Simulation summary

1. SnS-type phase of monolayer SnS, at +2% strain along the zigzag axis with the other axis held, in a form with no polar shift, on the polar form's lattice: DFT-PBEsol (remark: not checked against measurements) total-energy difference E − E(polar) 3.50 meV per 4-atom cell
2. Ir_n (n = 6) on an α-cristobalite SiO$_{2}$(101) slab carrying 4.9 surface NH$_{2}$ groups/nm², not reacted with the substrate: rev-vdW-DF2 (remark: the same calculation in r2SCAN+rVV10 missed its lab check; may include a change of the surface itself; the program warned about an electronic state; the surface is metastable, as it has a lower form) energy of the heaped or upright form less the flat-lying form -1.91 eV
3. Ge-doped monoclinic Hf$_{0.5}$Zr$_{0.5}$O$_{2}$ (P21/c) with 6.25% of cation sites substituted, coherent with the (001) plane of the polar phase at -3% biaxial strain, in its own most stable orientation, one SQS supercell (Hf$_{15}$Zr$_{15}$Ge$_{2}$O$_{64}$): r²SCAN+rVV10 (remark: not checked against measurements) one third of the trace of the static dielectric tensor at fixed strain 17.8, clamped out-of-plane static dielectric constant with the long axis normal to the film and the 2-fold axis in-plane 15.2, orientationally averaged ε$_{∞}$ 4.74, lowest principal low-frequency permittivity at constant strain, electronic plus ionic 15.0, intermediate principal static dielectric constant at constant strain 18.8, maximum principal value of the clamped static dielectric tensor (constant strain) 19.7
4. anatase-phase TiO$_{2}$ in which hafnium replaces 4 of the titanium atoms in 8 formula units, one quasi-random structure, cell and atomic positions fully optimized: HSE06 on r²SCAN+rVV10 geometries (remark: the same calculation in r2SCAN+rVV10 missed its lab check; these methods wrongly put other TiO2 phases below rutile) total energy with respect to the rutile phase -86.3 meV per formula unit
5. one Si adatom on TiN(111) fully covered with NH at the bulk-continuation N sites: transition-state theory on RPBE with r²SCAN+rVV10's prefactor (remark: the same calculation in r2SCAN+rVV10 missed its lab check on barriers; an idealized termination) single-path hopping rate in the most favourable direction at 25 °C 2.2 s⁻¹, single-path hopping rate in the most favourable direction at 100 °C 740 s⁻¹, single-path hopping rate in the most favourable direction at 250 °C 560000 s⁻¹, single-path hopping rate in the most favourable direction at 400 °C 2.2e+07 s⁻¹
6. elementary step Co(CH$_{2}$CHCH)(CO)$_{3}$* + * → Co(CO)$_{3}$* + CH$_{2}$CHCH* on Si-terminated CoSi$_{2}$(111): harmonic transition-state theory on optB88-vdW//rev-vdW-DF2 (remark: the same calculation in rev-vdW-DF2 missed its lab check on barriers; further bonds break past the saddle) 200 °C forward rate constant, log10(k/s⁻¹) 9.0, 300 °C forward rate constant, log10(k/s⁻¹) 9.6, 400 °C forward rate constant, log10(k/s⁻¹) 10.1, log10 of the reverse rate constant in s⁻¹ at 300 °C, per site at unit coverages 3.4
7. a-InGaZnO$_{4}$ (cooling rate 270 K/ps), O atom (bonded to 2 In and 1 Zn; 3.08 Å from the defect) at an O vacancy holding two H (charge 0; as two H on metals; the missing O was bonded to 3 Zn; nearest metals Zn at 1.6 Å, Zn at 2.1 Å, Zn at 2.3 Å, Zn at 3.1 Å and In at 3.7 Å): HSE06 on r²SCAN geometries (remark: such values missed their lab check; a learned potential made the glass) nuclear quadrupole coupling constant C_Q of ¹⁷O 3.71 MHz
8. bare, unpassivated (0001) surface of the α polymorph of Al$_{2}$O$_{3}$, C atom (in C2H6N; bonded to 3 H and N; one of 2 alike) of the adsorbed product of the step SiMe2(NMe2)2 → SiMe2(NMe2)* + NMe2*, surface coverage 0.73 nm⁻²: r²SCAN on r²SCAN+rVV10 geometries (remark: the product may have lower forms) Bader effective charge of carbon in the ground state 0.44 e, Bader charge on C in the core-hole state, including the charge of the hole -0.74 e, Bader electron gain ΔN of the adsorbate in response to core ionization (overestimates the transferred charge) 0.09
9. intermediate of the gas-phase ligand exchange Nb((CH3)3CN)(N(CH3)2)3 + SiH2Cl2 → Nb((CH3)3CN)(N(CH3)2)2Cl + SiH2ClN(CH3)2, singlet, both breaking and forming bonds present, off the reaction path: ωB97X-D3(BJ) d(Si–N) for the bond formed by the reaction 1.97 Å, Si-N Mayer bond order (bond formed by the reaction) 0.63
10. beta-Ga2O3 (space group C2/m), Mn on Ga's site, charge 0, spin 2, on the Ga site with 6 O at a mean 2.00 Å, about C1 symmetry, nucleus: Ga with 6 O at 1.90 to 2.13 Å, 3.06 Å from the atom with the most spin: DFT-HSE06 (remark: the isotropic part lacks core polarization) smallest-magnitude principal value of the ⁶⁹Ga hyperfine tensor 7.62 MHz, gallium-69 hyperfine parameter along the principal axis of second-strongest coupling 8.01 MHz, largest-magnitude principal value of the ⁶⁹Ga hyperfine tensor 9.88 MHz
11. the reaction Mo(NH2)(CO)5* → Mo(CO)5* + NH2* on Mo/N-terminated β-Mo2N(001): harmonic transition-state theory on optB88-vdW//rev-vdW-DF2 (remark: the same calculation in rev-vdW-DF2 missed its lab check on barriers) 200 °C forward rate constant, log10(k/s⁻¹) 3.3, 300 °C forward rate constant, log10(k/s⁻¹) 5.2, 400 °C forward rate constant, log10(k/s⁻¹) 6.5, log10 of the reverse rate constant in s⁻¹ at 300 °C, per site at unit coverages -6.2
12. reaction MoI4(g) + 1/2 Si2H6(g) → Mo(s) + SiI4(g) + 3/2 H2(g): ωB97M(2) with measured sublimation enthalpies (remark: the same calculation in ωB97M-V missed its lab check) change in enthalpy on reaction, ΔH, at 298 K -2.32 eV
13. thermal ALD of Ru on Ru(0001) from Ru(C2H5)Cp(CO)2, then O2, then CH3OH, doses: 10 Pa for 2 s then 100 Pa for 10 s then 100 Pa for 10 s, with 5 s purges: a mean-field microkinetic model on r²SCAN+rVV10//rev-vdW-DF2 (worse than guessing on published processes) (remark: this model missed its lab check; the model has no sink for the precursor's carbon, so any that stays limits growth; no sign that the precursor is stable) ALD window upper limit (scan range 50–400 °C) 400 °C
14. gas-phase dissociative ionization e⁻ + SnCpCl3 → SnCl3⁺ + Cp + 2 e⁻: ωB97M-V//ωB97X-D3(BJ) (remark: not checked against measurements) thermodynamic energy threshold E$_{thr}$ at 0 K 10.87 eV
15. ZrO2 (space group P42/nmc), P on Zr's site: DD-RSH-CAM (remark: this method missed its lab check) q$_{max}$ (stable charge states) 1 e, lowest thermodynamically stable charge state -1 e
16. freestanding (100)-oriented Hf$_{0.5}$Zr$_{0.5}$O$_{2}$ thin film 6 cation layers thick, cut from the ferroelectric orthorhombic Pca2_1 phase, polar c axis, alternating Hf and Zr planes, under +3% biaxial strain, clean surfaces: HSE06 on r²SCAN+rVV10 geometries (remark: this method missed its lab check; it may have no barrier to the lower form; only metastable; the k-mesh can miss a band edge) ionisation energy from the bulk band edge (polarisation's positive face) 8.92 eV, ionisation energy I from bulk E$_{v}$ at the surface with negative bound charge 8.40 eV
17. amorphous In-Ga oxide (In:Ga = 1:5), O atom (bonded to 2 In and 1 Ga; 3.59 Å from the defect) at interstitial H (charge -1; as a hydroxyl; nearest metals Ga at 2.5 Å, Ga at 2.5 Å, Ga at 2.7 Å, Ga at 3.0 Å and Ga at 3.1 Å): DFT-r2SCAN (remark: not checked against measurements; a learned potential made the glass; metals trap two of the electrons, and in HSE06 such forms are almost never as stable as charge +1; includes a lasting rearrangement of the glass; without the cell's charged background, about 0.2 eV higher per unit of positive charge; with the core hole its sign may differ) ΔE$_{B}$(O 1s, initial state) with respect to the pristine-film O average -0.61 eV, initial-state chemical shift of the O 1s XPS binding energy from the same atom's defect-free value 0.09 eV
18. Cl atom adsorbed on bare TaC(100), coverage of 0.78 nm⁻²: RPBE shortest adsorbate–surface Cl–Ta distance 2.44 Å
19. exit-channel complex of the gas-phase RuF5 + BH3 → RuHF4 + BH2F ligand exchange, multiplicity = 4: r²SCAN-D4//ωB97X-D3(BJ) (remark: not checked against measurements) enthalpy minus the summed enthalpies of the isolated reactants, all at 298 K -223.9 kJ/mol
20. the aqueous equilibrium [Ru(H2O)6]³⁺ + C6H5O⁻ ⇌ [Ru(C6H5O)(H2O)5]²⁺ + H2O, ligand, in any protonation state: phenolate: PBE0-D3(BJ)/SMD//B3LYP-D4 with 12 explicit outer waters (remark: the same calculation in ωB97M-V/SMD missed its lab check; the method's mean absolute error on like measurements is 2.2 log units) log10 of the stability constant at 25 °C 10.0
21. gas-phase dissociative electron attachment e⁻ + TiF4(NHMe2) → TiF3(NHMe2)⁻ + F: r²SCAN-D4//ωB97X-D3(BJ) (remark: not checked against measurements; a ground state's spin is unsure) thermodynamic energy threshold E$_{thr}$ at 0 K 5.78 eV
22. freestanding (011)-oriented HfO$_{2}$ thin film 8 cation layers thick, cut from the ferroelectric orthorhombic Pca2_1 phase, P$_{s}$ along c, 1 × (OH⁻ on the + face, H⁺ on the − face) adsorbed per cell of area 37 Å²: r²SCAN+rVV10 (remark: not checked against measurements) average bond length d$_{avg}$ in cation layer 1 counted from the face on the positive side of the polarization 2.074 Å, average bond length d$_{avg}$ in cation layer 2 counted from the face on the positive side of the polarization 2.126 Å, average bond length d$_{avg}$ in cation layer 3 counted from the face on the positive side of the polarization 2.134 Å, average bond length d$_{avg}$ in cation layer 4 counted from the face on the positive side of the polarization 2.131 Å, average bond length d$_{avg}$ in cation layer 5 counted from the face on the positive side of the polarization 2.130 Å, average bond length d$_{avg}$ in cation layer 6 counted from the face on the positive side of the polarization 2.129 Å
23. Si dangling bond back-bonded to three Si atoms near the Al$_{2}$O$_{3}$/Si(001) interface, 0.9 Å deep in Si, interface 1, top Al$_{2}$O$_{3}$/Si(001) interface: DFT-HSE06 (remark: one site in one model; this method failed its lab check) thermodynamic transition level ε(+1/0) relative to the Si valence band maximum 0.05 eV, E$_{C}$ − E$_{t}$ (+1/0, Si) 1.08 eV, E$_{t}$ − E$_{v}$ (+1/0), a-Al$_{2}$O$_{3}$ 2.24 eV, (+1/0) charge transition level below the CBM of amorphous Al$_{2}$O$_{3}$ 3.20 eV, thermodynamic transition level ε(0/-1) relative to the Si valence band maximum 0.59 eV, E$_{C}$ − E$_{t}$ (0/-1, Si) 0.54 eV
24. gaseous SiFBr2⁺, singlet, cation of: dibromofluorosilyl radical: ωB97X-D3(BJ) harmonic frequency 1 of 6 (lowest to highest) 130 cm⁻¹, harmonic frequency 2 of 6 (lowest to highest) 228 cm⁻¹, harmonic frequency 3 of 6 (lowest to highest) 250 cm⁻¹, harmonic frequency 4 of 6 (lowest to highest) 379 cm⁻¹, harmonic frequency 5 of 6 (lowest to highest) 667 cm⁻¹, harmonic frequency 6 of 6 (lowest to highest) 1045 cm⁻¹